Calculations on the reaction O-H* + Hf(NMe2)4 → O-Hf(NMe2)3* + HNMe2 (Hf(NMe2)4 = tetrakis(dimethylamido)hafnium) at a full inhibitor layer of 2,2,6,6-tetramethyl-3,5-heptanedione (enol) (bound by Hthd + OH* → C11H19O2* + H2O; 1.7 per nm²) on a-HfO₂ slab with 6.7 surface OH per nm² (1.19 nm² cell, gas at 10 Pa) with transition-state theory on ωB97M-V//r2SCAN+rVV10 (remark: not checked against measurements; a surface atom is drawn up, over an unknown barrier; an unconfirmed saddle; one patch of a glass that a learned potential made; with estimated vibrations) yield a log10 of the forward rate constant from the adsorbed state (s⁻¹) at 250 °C of -7.2.
Calculations on the reaction [C6H4N3]* + Mo(CO)6 → [C6H4N3]Mo(CO)5* + CO at a full inhibitor layer of benzotriazole (bound by benzotriazole → C6H4N3* + ½ H2; 5.0 per nm²), less one molecule per cell, on bare TiN(100) surface (1.78 nm² cell, gas at 10 Pa) with transition-state theory on optB88-vdW//r2SCAN+rVV10 (remark: not checked against measurements; from a constrained structure, not a true saddle; with estimated vibrations) yield a log10 of the forward rate constant from the adsorbed state (s⁻¹) at 250 °C of -31.6.
With transition-state theory on rev-vdW-DF2//r2SCAN+rVV10, we obtain for the reaction Hf(NMe2)4 → Hf(NMe2)3* + NMe2* (Hf(NMe2)4 = tetrakis(dimethylamido)hafnium) at a full inhibitor layer of chlorotrimethylsilane (bound by SiMe3Cl → SiC3H9* + Cl*; 2.0 per nm²) on clean W(110) surface (1.48 nm² cell, gas at 10 Pa) (remark: not checked against measurements; from a constrained structure, not a true saddle; the inhibitors move aside, over an unknown barrier; the top may be a constrained point on the way into the layer; with estimated vibrations) a log10 of the forward rate constant from the adsorbed state (s⁻¹) at 250 °C of -0.8.
With transition-state theory on ωB97M-V//r2SCAN+rVV10, we obtain for the reaction [C2H3O2]* + CoCp(CO)2 → [C2H3O2]Co(C5H5)(CO)* + CO (CoCp(CO)2 = dicarbonyl(cyclopentadienyl)cobalt) at a full inhibitor layer of acetic acid (bound by AcOH + OH* → C2H3O2* + H2O; 0.7 per nm²) on methylated amorphous SiO2 (a model of SiOCH), with 2.8 Si-CH3 and 1.4 OH per nm² (1.45 nm² cell, gas at 10 Pa) (remark: not checked against measurements; its electronic state is in doubt; one patch of a glass that a learned potential made; the slab may have a lower form; with estimated vibrations) a log10 of the forward rate constant from the adsorbed state (s⁻¹) at 250 °C of -5.1.
With transition-state theory on optB88-vdW//r2SCAN+rVV10, we obtain for the reaction RuO4 → RuO3* + O* at a full inhibitor layer of butyltrihydroxysilane (bound by Si(nBu)(OH)3 → SiC4H11O3* + ½ H2; 5.4 per nm²) on clean Cu(111) surface (1.48 nm² cell, gas at 10 Pa) (remark: not checked against measurements; a higher saddle may lie on the way; from a constrained structure, not a true saddle; the inhibitors move aside, over an unknown barrier; the reference layer relaxed to a lower form; with estimated vibrations) a log10 of the forward rate constant from the adsorbed state (s⁻¹) at 250 °C of -17.6.
Calculations on the reaction [C6H5N]H* + Ru(EtCp)2 → [C6H5N]Ru(EtCp)* + EtCpH (Ru(EtCp)2 = bis(ethylcyclopentadienyl)ruthenium) at a full inhibitor layer of aniline (bound by aniline → C6H6N* + ½ H2; 3.3 per nm²) on clean Ru(10-10) surface (0.92 nm² cell, gas at 10 Pa) with transition-state theory on rev-vdW-DF2//r2SCAN+rVV10 (remark: not checked against measurements; a spectator ligand has slipped on or left its metal; an unconfirmed saddle; crowded by its periodic images; its electronic state is in doubt; r2SCAN+rVV10's magnetism here may be an artefact; with estimated vibrations) yield a log10 of the forward rate constant from the adsorbed state (s⁻¹) at 250 °C of -15.6.